With a learned potential, on a structure that the potential relaxed and DFT didn't, we obtain for Li14Si3O13 [P1] a volume of the MLFF-optimized structure without DFT optimization of 9.16 Å³ per atom, an E_f (MLIP energy and geometry, not DFT-relaxed) of -2.558 eV/atom and a MLIP energy above competing phases (MLIP-relaxed structure, no DFT relaxation) of 66 meV atom⁻¹.
When SnI2 (C2/m) is measured, the band gap is 2.4 eV. Calculations on SnI2 [P-3m1] with r²SCAN+rVV10 yield a calculated E_gap of 1.97 eV.